Simulation summary

With RPBE, we obtain for Ag at the [1-10] Σ19 (116) symmetric tilt grain boundary in bcc Mo (A = 0.61 nm² per solute) (remark: only its sign in r2SCAN was checked against measurements) a ΔW$_{sep}$ per solute atom (Rice-Wang), as-cleaved solute site, negative for embrittlement of -0.71 eV.
Calculations on the gas-phase reaction Al(CH3)2I → Al(CH2)I + CH4 with ωB97M-V//PBE0-D3(BJ) (remark: this method missed its lab check on main-group barriers) yield a single-step activation enthalpy at 298 K of 339.7 kJ mol⁻¹.
With LAK on r2SCAN geometries, we obtain for an O atom (bonded to 4 Zn; 3.37 Å from the defect) at an O vacancy holding one H (charge -1; as H on metal; the missing O was bonded to 1 In, 1 Ga and 1 Zn; nearest metals Zn at 1.8 Å, In at 1.8 Å, In at 2.8 Å, In at 2.9 Å and Ga at 3.1 Å) in amorphous mixed oxide of indium, gallium and zinc in the atomic proportions 4:2:3 (remark: such values missed their lab check; a learned potential made the glass; metals trap two of the electrons, and in HSE06 such forms are almost never as stable as charge +1) a nuclear quadrupole coupling constant C_Q of ¹⁷O of -2.95 MHz.
With r2SCAN meta-GGA, we obtain for an O atom (bonded to 1 In, 1 Ga and 1 Zn at 1.86 to 2.18 Å) in amorphous mixed oxide of indium, gallium and zinc in the atomic proportions 2:1:2 (sample 4, generated by quenching, no defect introduced) (remark: such values missed their lab check; a learned potential made the glass) a nuclear quadrupole coupling constant C_Q of ¹⁷O of 4.63 MHz and a quadrupole asymmetry parameter η of 0.62.
Calculations on H interstitial near the Si(001) interface with HfO$_2$ (0.6 Å into the Si from interface 1, the upper (001) face of Si against HfO2, bonded to 1 O at charge +1, bonded to 1 Hf + 1 Si at charge -1, Fermi level at the VBM of Si, against H2 molecules) with r2SCAN meta-GGA (remark: one site in one model; its depth differs with its charge; not checked against measurements) yield a defect formation energy E$_f$ for q = +1 of -0.66 eV.
With HSE06 hybrid DFT, we obtain for O interstitial in amorphous In-Ga-O (In:Ga = 2:1) (peroxide configuration when the defect charge is 0, one O coordinated to In at 2.14 and 2.15 Å, the other to In at 2.27, 2.28 and 2.63 Å) (remark: a learned potential made the glass; not checked against measurements, and a related check on crystals missed; the RPA puts such levels lower in energy; one site in one model; includes a lasting rearrangement of the glass) a transition level (0/2−) below E$_c$ of 0.51 eV.
With r2SCAN+rVV10, we obtain for SiH$_2$Cl$_2$ on NH$_2$/H-terminated Si(100)-(2×1), one of each per dimer, with the NH$_2$ groups all on one side of the dimer row (molecularly adsorbed at 0.85 per nm²) (remark: at best metastable, as a reacted form is lower in r2SCAN+rVV10) a sum of the net atomic Bader charges over the adsorbate of -0.07 e and a vacuum level shift upon adsorption of 0.64 eV.
With LAK + Boltzmann transport, we obtain for the rough (110) surface of CsCl-type OsAl with 0.5 ML of self-adatoms on random lattice sites (arithmetic mean, n = 2 samples, simulation cell 102 Å² in area) (remark: the same calculation in r2SCAN missed its lab check on pure metals; the bare face reconstructs in this cell) a drift-momentum loss fraction 1 − p on electron scattering (specular = 0) of 0.750, a surface-scattering contribution to the resistivity–thickness product per surface, thick-film limit, averaged over current directions of 8.31 μΩ cm nm, a thickness-normalized surface resistivity contribution, Δρ·t per surface, thick film, [001] current direction of 4.89 μΩ cm nm and a thickness-normalized surface resistivity contribution, Δρ·t per surface, thick film, [1-10] current direction of 11.73 μΩ cm nm.
Calculations on the decomposition of surface-bound CH$_2$C(O)CHC(CH$_2$)O to surface-bound CH$_2$C(O)CHC(CH)O and H on Ru(0001) with 3.9 coadsorbed O atoms per nm² (supercell area of 1.02 nm²) with r2SCAN+rVV10//rev-vdW-DF2 (remark: the same calculation in rev-vdW-DF2 missed its lab check on clean surfaces' barriers; the layer rearranges into a higher form than its reference, and a lower one may exist) yield an activation energy from the adsorbed reactant of 1.35 eV, a reverse E$_a$ relative to isolated adsorbed products of 0.31 eV and a coverage-induced shift of the transition-state energy from its clean-surface value, both relative to the gas phase of 0.88 eV.
Calculations on the gas-phase dissociative electron attachment e⁻ + Hf(MeCp)Me(OMe) → Hf(MeCp)Me⁻ + OCH3 with r2SCAN-D4//ωB97X-D3(BJ) (remark: not checked against measurements) yield a 0 K thermochemical limit for the reaction of 4.76 eV.
Calculations on an isolated system of one neutral manganese atom and one neutral iridium atom (different orbitals for different spins, lowest state found) with scalar-relativistic r2SCAN yield a net unpaired electron count at an internuclear distance of 0.3 Å of 2, a net unpaired electron count at an internuclear distance of 0.35 Å of 2, a net unpaired electron count at an internuclear distance of 0.4 Å of 2, a net unpaired electron count at an internuclear distance of 0.45 Å of 2, a net unpaired electron count at an internuclear distance of 0.5 Å of 2 and a net unpaired electron count at an internuclear distance of 0.6 Å of 4.
Calculations on the gas-phase dissociation InCl2(NHtBu) → InCl(NHtBu) + Cl with PBE0-D3(BJ)//ωB97X-D3(BJ) (remark: not checked against measurements) yield a bond cleavage energy at 0 K of 3.78 eV.
Calculations on gas-phase negative ion formation via e⁻ + AlH(PH$_3$) → Al(PH$_3$)⁻ + H with r2SCAN-D4//ωB97X-D3(BJ) (remark: not checked against measurements) yield a 0 K thermochemical limit for the reaction of 2.14 eV.
With RPBE//r2SCAN+rVV10, we obtain for the reaction Zn(py)* + 2 F* → Zn vacancy + ZnF2(py)(g) (py = pyridine) at a top Zn atom (originally bonded to 5 F) on ZnF2(110) (1.65 nm² cell) (remark: not checked against measurements) a desorption energy (E$_{des}$) of the etch product of 1.79 eV.
Calculations on a freestanding anatase-phase (I41/amd) TiO$_2$ nanosheet with (112) faces and 6 cation layers (surface substitution 3 O → 2 N, coverage 1 per 29 Å² on each side) with HSE06 on r2SCAN+rVV10 geometries (remark: not checked against measurements) yield a γ$_{surf}$ (mean of both faces, relative to the crystal and free NH3 and H2O at 0 K) of 3.62 J m⁻², a net energy cost per swap of 3 O in the bare film for 2 N, supplied by NH$_3$ with loss of H$_2$O (negative if downhill) of 5.003 eV, a size of the vacuum-level shift from one face to the other of 0.00 eV and a ΔIP vs. bare film (bulk VBM reference, mean of both surfaces) of -1.16 eV.
Calculations on antipolar orthorhombic (Pbca) ZrO2 with Ba on 9.38% of the cation sites and compensating vacancies on 4.69% of the O sites (stress-free, one quasi-random Zr29Ba3O61 cell) with GGA-PBEsol (remark: not checked against measurements; the polar phase is strongly distorted) yield an E − E_Pca2_1 of -1.9 meV per formula unit.
With DD-RSH-CAM, we obtain for a P interstitial defect in hafnon (HfSiO$_4$) (remark: a lower state may be missing; this method missed its lab check) a transition level (3+/+) above E$_v$ of 4.93 eV, a transition level (3+/+) below E$_c$ of 3.94 eV, a transition level (+/−) above E$_v$ of 5.56 eV, a transition level (+/−) below E$_c$ of 3.30 eV, a transition level (−/3−) above E$_v$ of 6.42 eV and a transition level (−/3−) below E$_c$ of 2.44 eV.
Calculations on SiH$_2$Cl$_2$ adsorbate on the (110) face of fluorinated rutile SnO$_2$, 4.7 terminal F/nm² and 4.7 bridging F/nm² (coverage 0.78 per nm², reacted: split into SiF2Cl2 (with F2 from the surface, unbound) and H2 (unbound), 2 Si-H bonds opened and 1 H-H bond formed) with r2SCAN+rVV10 (remark: not checked against measurements; electrons probably enter the slab's conduction band, so it's sensitive to the cell and method; depends on the slab's thickness; other products may be lower) yield an E$_{ads}$ for reactive adsorption from the gas phase (negative if exothermic) of -1.73 eV.
Calculations on an O atom (neighbours Ga at 1.83 Å (which has 4 O), Zn at 1.98 Å (4 O), Zn at 2.10 Å (4 O), In at 2.23 Å (6 O)) in non-crystalline InGaZnO$_4$ (quenched structure 8, no defects, broadening of 1 eV, energy axis shifted so the ZnO peak matches experiment) with r2SCAN with a full core hole (remark: such values missed their lab check; a learned potential made the glass) yield an E$_{onset}$ (O K-edge, σ = 0.25 Mb) of 532.20 eV, a centroid energy of the O K-edge absorption spectrum between 528 and 548 eV of 538.74 eV, an energy of the 1st of 3 peaks in the oxygen K-edge X-ray absorption spectrum of 533.9 eV, an O K-edge XAS peak position (peak 2 of 3) of 538.0 eV and an O K-edge XANES peak position (peak 3 of 3) of 543.7 eV.
With ωB97M-V//ωB97X-D3(BJ), we obtain for gaseous IrO2H⁺ (cation of: hydridodioxoiridium) a spin multiplicity of the ground state of 2.
With r2SCAN+rVV10, we obtain for wurtzite GaN with Zr on 12.5% of the cation sites and compensating vacancies on 4.17% of the cation sites (stress-free, one quasi-random Ga40Zr6N48 cell, lowest unconstrained path found for polarization reversal in 48 formula units) a transition-state cell volume normalized per cation site of 23.90 Å³, a c/a ratio at the saddle point of 1.618 and a calculated band-gap energy (at the transition state) of 2.01 eV.
With HSE06 on r2SCAN geometries, we obtain for an In atom (bonded to 6 O; 3.13 Å from the defect) at an O vacancy holding two H (charge 0; as two H on metals; the missing O was bonded to 3 In and 1 Ga; nearest metals In at 2.2 Å, In at 2.2 Å, In at 2.2 Å, Ga at 2.3 Å and In at 3.1 Å) in amorphous mixed oxide of indium, gallium and zinc in the atomic proportions 4:1:1 (remark: such values missed their lab check, which had only other elements; a learned potential made the glass) a ¹¹⁵In C_Q of 133 MHz.
Calculations on polar orthorhombic ZrO$_2$ (space group Pca2_1) with 3.12% of the cations replaced by Lu and 3.12% by Ta (unstressed, disorder represented by a single Zr$_{30}$LuTaO$_{64}$ quasirandom cell) with HSE06 hybrid DFT yield a mean strain-clamped static permittivity, electronic plus ionic of 24.9, an ε$_{11}$^S (static, a = long axis) of 21.1, a static dielectric tensor component ε$_{22}$ at constant strain of 27.0 and a κ along the polar axis c (static, fixed strain) of 26.5.
With r2SCAN+rVV10//rev-vdW-DF2, we obtain for the MoSi$_2$(10-11) surface reaction SiCl$_2$OH* → SiClOH* + Cl* (hexagonal crystal structure, Si-terminated slab) (remark: not checked against measurements) a reaction energy for separately adsorbed reactants and products of -0.44 eV.